Computed values

| Crystal | Symmetry | Functional | Result |
|---|---|---|---|
| PaScTe4 | P2/m, #10 | r²SCAN+rVV10 shifted to the HSE06 gap | refractive index at 589 nm for light polarized at 4° to a 3.50; refractive index n along [010] at λ = 589 nm 4.34; refractive index at 589 nm for light polarized nearly perpendicular to the ab plane 4.39 |
| Cl6LiRb2Ti | C2/m, #12 | r²SCAN+U+rVV10 | ΔE to next VB (same spin) 1.55 eV |
| AlLaMgNi | Amm2, #38 | DFT-r2SCAN | unscreened intraband plasma energy 3.01 eV; minimum unscreened plasma energy over polarizations 2.80 eV; energy of the lowest-lying plasmon 12.96 eV; plasmonic quality factor −ε1/ε2 at 633 nm 0.01; solar-weighted absorptance of an optically thick sample 41 %; T_lum (film thickness 10 nm) 19 % |
| BaPd2As2 | I4/mmm | DFT-r2SCAN | Ba 5p orbital occupancy per atom 6.0; centroid of the occupied Ba 5p PDOS (EF = 0) -13.24 eV; Pd 4d orbital occupancy per atom 9.3; centroid of the occupied Pd 4d PDOS (EF = 0) -3.05 eV; As 4s orbital occupancy per atom 1.7; centroid of the occupied As 4s PDOS (EF = 0) -11.05 eV |
| NbNi5Zn2 | I4/mmm | DFT-r2SCAN | Nb 4d partial density of states at the Fermi level per eV per Nb atom 0.52; Ni 3d partial density of states at the Fermi level per eV per Ni atom 0.29; Zn 3d partial density of states at the Fermi level per eV per Zn atom 0.008 |
| TlCoBr4 | P-1 | r²SCAN+U+rVV10 | Fermi-level density of states 0.092 per eV per atom |
| BPd8Sn2 | Immm, #71 | DFT-r2SCAN | interband contribution to ε2 at 3 eV 9.8; interband contribution to ε2 at 5 eV 5.9 |
| Li3Pm2PrSe6 | C2/m, #12 | DFT-r2SCAN | electron effective mass 0.44 m_e |